Calculated properties

Formula; Space group; Functional; Cell volume per atom [Å³ per atom]
Ti2B2H3; R-3m; r²SCAN; 6.8